Calculated properties

A (11-20)-oriented surface of PbMn2Cl6 (P-31m, trigonal) (film thickness 9.7 Å) was studied in HSE06 hybrid DFT, where its magnetic moment equals 1.11 Bohr magnetons per atom.
VOF (P41212) was studied in HSE12, where its magnetic moment equals 0.67 Bohr magnetons per atom.